With PBEsol, we obtain for Mg3ZnO4 (R-3m) (-1.5% biaxial strain in the (10-10) plane) a volume of 9.2 Å³ per atom.